Compound & Symmetry & Case & Theory & Result \\
\hline
BiPd & P63/mmc & neutral Pd interstitial, 32-atom cell & GGA-PBE & density of states within about 0.4 eV of the Fermi energy 0.503 states/eV per atom \\
rosiaite-type strontium metaantimonate & - & - & SevenNet-l3i5 (machine-learned potential) & C$_{44}$ 36.20 GPa; ν$_{VRH}$ 0.287; longitudinal sound speed in the polycrystalline material 5.326 km s⁻¹; transverse acoustic velocity v$_T$ in polycrystalline form 2.911 km s⁻¹; elastic Debye temperature θ$_D$ 391.4 K \\